DFT results

Within HSE06 (relaxed in HSE06), a water interstitial (H2O or 2 OH) in a-InGaZnO$_{4}$ (quench rate 270 K ps⁻¹) (at a site beside a void where it rests at charge 0 as two hydroxyls, with O bonded to Ga at 1.91 Å, In at 2.22 Å, Zn at 2.35 Å, and O bonded to Zn at 2.00 Å, Zn at 2.06 Å, In at 2.25 Å) (remark: a learned potential made the glass; not checked against measurements, and a related check on crystals missed; one site in one model; includes a lasting rearrangement of the glass) is found to have an energy of the hydroxyl pair with respect to the undissociated molecule of -1.05 eV. Within HSE06 (relaxed in HSE06), one added water molecule (whole or as two hydroxyls) in amorphous In-Ga-Zn oxide (In:Ga:Zn = 1:4:1) (at a site beside a void where it rests at charge 0 as a whole molecule, with O bonded to In at 2.24 Å) (remark: a learned potential made the glass; not checked against measurements, and a related check on crystals missed; one site in one model) is found to have an energy of the hydroxyl pair with respect to the undissociated molecule of 0.02 eV. a single H2O inserted into amorphous In-Ga-Zn oxide (1:3:6 cation ratio) as an intact molecule or an OH pair (at a site beside a void where it rests at charge 0 as two hydroxyls, with O bonded to Zn at 1.93 Å, Zn at 1.93 Å, and O bonded to Ga at 1.86 Å, Zn at 1.92 Å) was studied in DD-PBE0 (remark: a learned potential made the glass; not checked against measurements, and a related check on crystals missed; one site in one model; includes a lasting rearrangement of the glass), where its energy of the hydroxyl pair with respect to the undissociated molecule equals -0.67 eV. Within DD-PBE0, a single H2O inserted into amorphous In-Ga-Zn oxide (3:1:2 cation ratio) as an intact molecule or an OH pair (at a site beside a void where it rests at charge 0 as two hydroxyls, with O bonded to Zn at 2.05 Å, In at 2.23 Å, In at 2.36 Å, and O bonded to In at 2.07 Å, In at 2.15 Å) (remark: a learned potential made the glass; not checked against measurements, and a related check on crystals missed; one site in one model) is found to have an energy of the hydroxyl pair with respect to the undissociated molecule of -0.35 eV. Within r2SCAN meta-GGA, a single H2O inserted into amorphous In-Ga-Zn oxide (2:3:1 cation ratio) as an intact molecule or an OH pair (at a site beside a void where it rests at charge 0 as two hydroxyls, with O bonded to Ga at 2.08 Å, In at 2.20 Å, In at 2.36 Å, and O bonded to In at 2.11 Å, In at 2.22 Å) (remark: a learned potential made the glass; not checked against measurements, and a related check on crystals missed; one site in one model) is found to have an energy of the hydroxyl pair with respect to the undissociated molecule of -0.54 eV. a single H2O inserted into amorphous In-Ga-Zn oxide (1:3:2 cation ratio) as an intact molecule or an OH pair (at a site beside a void where it rests at charge 0 as two hydroxyls, with O bonded to Ga at 1.94 Å, In at 2.32 Å, and O bonded to Ga at 1.89 Å, In at 2.17 Å) was studied in HSE06 hybrid DFT (remark: a learned potential made the glass; not checked against measurements, and a related check on crystals missed; one site in one model), where its energy of the hydroxyl pair with respect to the undissociated molecule equals -0.17 eV. a single H2O inserted into amorphous In-Ga-Zn oxide (1:1:2 cation ratio) as an intact molecule or an OH pair (at a site beside a void where it rests at charge 0 as two hydroxyls, with O bonded to Ga at 1.88 Å, In at 2.18 Å, and O bonded to Zn at 1.99 Å, Ga at 2.06 Å, Zn at 2.09 Å) was studied in HSE06 (relaxed in HSE06) (remark: a learned potential made the glass; not checked against measurements, and a related check on crystals missed; one site in one model), where its energy of the hydroxyl pair with respect to the undissociated molecule equals -0.39 eV. Within HISS, one added water molecule (whole or as two hydroxyls) in amorphous In-Zn oxide (In:Zn = 1:1) (at a site beside a void where it rests at charge 0 as two hydroxyls, with O bonded to Zn at 1.99 Å, Zn at 2.10 Å, In at 2.30 Å, and O bonded to In at 2.15 Å, In at 2.23 Å) (remark: a learned potential made the glass; not checked against measurements, and a related check on crystals missed; one site in one model) is found to have an energy of the hydroxyl pair with respect to the undissociated molecule of -0.48 eV. Within DD-PBE0, a single H2O inserted into amorphous In-Ga-Zn oxide (2:1:1 cation ratio) as an intact molecule or an OH pair (at a site beside a void where it rests at charge 0 as two hydroxyls, with O bonded to In at 2.14 Å, In at 2.14 Å, and O bonded to Zn at 2.06 Å, In at 2.12 Å) (remark: a learned potential made the glass; not checked against measurements, and a related check on crystals missed; one site in one model) is found to have an energy of the hydroxyl pair with respect to the undissociated molecule of -0.46 eV. one added water molecule (whole or as two hydroxyls) in amorphous In-Ga oxide (In:Ga = 2:1) (at a site beside a void where it rests at charge 0 as two hydroxyls, with O bonded to Ga at 1.88 Å, Ga at 1.98 Å, and O bonded to In at 2.14 Å, In at 2.20 Å) was studied in r2SCAN meta-GGA (remark: a learned potential made the glass; not checked against measurements, and a related check on crystals missed; one site in one model), where its energy of the hydroxyl pair with respect to the undissociated molecule equals -0.17 eV. a single H2O inserted into amorphous In-Ga-Zn oxide (4:2:3 cation ratio) as an intact molecule or an OH pair (at a site beside a void where it rests at charge 0 as two hydroxyls, with O bonded to Zn at 2.12 Å, In at 2.18 Å, In at 2.21 Å, and O bonded to In at 2.19 Å, In at 2.25 Å, In at 2.43 Å) was studied in HSE06 (relaxed in HSE06) (remark: a learned potential made the glass; not checked against measurements, and a related check on crystals missed; one site in one model), where its energy of the hydroxyl pair with respect to the undissociated molecule equals -0.73 eV. one added water molecule (whole or as two hydroxyls) in amorphous In-Ga oxide (In:Ga = 1:1) (at a site beside a void where it rests at charge 0 as two hydroxyls, with O bonded to Ga at 1.86 Å, In at 2.05 Å, and O bonded to In at 2.12 Å, In at 2.17 Å) was studied in HSE06 (relaxed in HSE06) (remark: a learned potential made the glass; not checked against measurements, and a related check on crystals missed; one site in one model; includes a lasting rearrangement of the glass), where its energy of the hydroxyl pair with respect to the undissociated molecule equals -0.56 eV. Within HISS, one added water molecule (whole or as two hydroxyls) in amorphous In-Ga-Zn oxide (In:Ga:Zn = 3:2:1) (at a site beside a void where it rests at charge 0 as two hydroxyls, with O bonded to Ga at 1.92 Å, In at 2.19 Å, In at 2.40 Å, and O bonded to In at 2.07 Å, In at 2.13 Å) (remark: a learned potential made the glass; not checked against measurements, and a related check on crystals missed; one site in one model) is found to have an energy of the hydroxyl pair with respect to the undissociated molecule of -0.50 eV.